DFT results

| crystal | symmetry | theory | shear modulus μ [GPa] | Young's modulus E [GPa] |
|---|---|---|---|---|
| LiHf₂Mo | Fm3̄m | r2SCAN | 45 | 121 |